Computed values

Compound, Symmetry, Theory, Remark, Result
RbYGeS3, P21/m, r2SCAN + spin-orbit coupling, -, SOC-corrected r2SCAN band gap 1.39 eV
RbNdIn2I6, R3, r2SCAN+rVV10, 4f levels left out, calculated Eg 2.43 eV
AgP₁₅, "P1̄, triclinic", r2SCAN+rVV10, -, single-crystal elastic constant C24 10.7 GPa; single-crystal elastic constant C25 -4.1 GPa; single-crystal elastic constant C26 43.2 GPa; single-crystal elastic constant C34 -1.1 GPa; single-crystal elastic constant C35 -1.3 GPa; single-crystal elastic constant C36 3.6 GPa
Na₂InSn₂Cl₇, "Imm2, orthorhombic", r2SCAN+rVV10, -, effective electron mass in the a direction 0.17 m₀; me* along c 1.5 m₀; electron effective mass along b 46 m₀
BaCo(SeO4)2, R-3, r2SCAN+U, -, average electron effective mass 0.55 m₀
Rb₂RuO₂F₄, "C2/m, monoclinic", r²SCAN, -, enthalpy of formation -2.16 eV/atom
Ra₂OIF, "C2/m, monoclinic", r2SCAN+rVV10, -, mean Bader charge on radium atoms 1.58 e; mean Bader charge on oxygen atoms -1.49 e; mean Bader charge on iodine atoms -0.80 e; mean Bader charge on fluorine atoms -0.88 e
ThTc4Ge2, Cmmm, r²SCAN, -, atomic volume 17.4 A^3/atom
AgHg₂Br₅, "Cm, monoclinic", r2SCAN+rVV10, -, atomic volume 29.4 A^3/atom
Sc₈RhCu₂, "C2/m, monoclinic", r²SCAN, -, density of states at the Fermi level 0.43 per eV per atom
C₉H₄Cl₆O₄, "P2₁, monoclinic", r2SCAN+rVV10, -, electron density-of-states effective mass 16 m₀; Nc at room temperature 1.5e+21 cm⁻³; CB1–CB2 separation 0.00 eV; effective mass of holes 25 m₀; DOS effective mass m*_DOS (holes) 11 m₀; hole effective density of states (Nv) at room temperature 9.1e+20 cm⁻³
Rb₃Cd₂MnBr₉, "P3̄m1, trigonal", r2SCAN+U+rVV10, -, mh* (ab plane) 0.64 m₀; hole effective mass along the c axis 0.70 m₀
Sr8Co3N8, C2/m, r²SCAN, -, single-crystal elastic constant C44 33.0 GPa; single-crystal elastic constant C55 31.7 GPa; single-crystal elastic constant C66 34.0 GPa; single-crystal elastic constant C15 13.9 GPa; single-crystal elastic constant C25 -3.4 GPa; single-crystal elastic constant C35 2.5 GPa
NaLi₂Cu₂O₄, "C2/m, monoclinic", r²SCAN, -, atomic volume 10.4 A^3/atom
Mg₂(O₂)F₅, "Cmmm, orthorhombic", r²SCAN, -, separation of the two highest valence bands in the VBM spin channel 0.11 eV; absolute VBM↑–VBM↓ separation 0.05 eV
MgZnNiF6, P-31c, r2SCAN+U, -, 3d-projected electron count per Zn site in the occupied bands 10; normalized first moment of the occupied Zn 3d projected density of states about the VBM -3.04 eV; 3d-projected electron count per Ni site in the occupied bands 8.1; normalized first moment of the occupied Ni 3d projected density of states about the VBM -1.45 eV; 2p-projected electron count per F site in the occupied bands 5.8; normalized first moment of the occupied F 2p projected density of states about the VBM -2.80 eV
Fe6Co2N, I4/mmm, r²SCAN, -, spectral reflectance R(λ) at 450 nm 52 %; spectral reflectance R(λ) at 550 nm 53 %; spectral reflectance R(λ) at 633 nm 55 %; spectral reflectance R(λ) at 650 nm 55 %
BaMgPtGe₂, "I4̄m2, tetragonal", r²SCAN, -, imaginary dielectric function ε2 (interband only) at 3 eV 8.6; imaginary dielectric function ε2 (interband only) at 5 eV 8.8
NaAtO₃, "Pnma, orthorhombic", r2SCAN shifted to the HSE06 gap, -, static index of refraction (electronic only) 2.08; ion-clamped dielectric constant 4.32; refractive index n (λ = 589 nm) 2.14; double refraction at long wavelengths 0.184; Δn at 589 nm 0.207; Abbe number 24
ordered LaTe₀.₅Se₀.₁₂₅S₀.₃₇₅, "R3̄m, rhombohedral", r2SCAN+rVV10, -, mean Bader charge on lanthanum atoms 1.50 e; mean Bader charge on tellurium atoms -1.37 e; mean Bader charge on selenium atoms -1.57 e; mean Bader charge on sulfur atoms -1.65 e
AlBO₃, "Pnma, orthorhombic", HSE, -, calculated smallest direct gap 7.69 eV; calculated Eg (with SOC) 7.61 eV
SrAgInF₆, "P4₂nm, tetragonal", r²SCAN, -, in-plane (ab) electron effective mass 0.56 m₀; me* along c 0.53 m₀
YCo2BP, I4mm, r²SCAN, -, plasma frequency ωp 4.03 eV; Fermi-surface rms average of vF 4.59 ×10⁵ m/s; ρ·λ 14.4 ×10⁻¹⁶ Ω m²; smallest principal plasma frequency 3.30 eV; maximum plasma energy ħω_p 5.18 eV; electrical resistivity times electron mean free path (ρ·λ) for transport along the best axis 9.37 ×10⁻¹⁶ Ω m²
Li₄Ba₃Sb₄, "Immm, orthorhombic", r2SCAN+rVV10, -, 5p-projected electron count per Ba site in the occupied bands 6.0; centroid of the occupied Ba 5p PDOS (EF = 0) -13.58 eV; 5s-projected electron count per Sb site in the occupied bands 1.7; centroid of the occupied Sb 5s PDOS (EF = 0) -8.49 eV; 5p-projected electron count per Sb site in the occupied bands 4.7; centroid of the occupied Sb 5p PDOS (EF = 0) -1.70 eV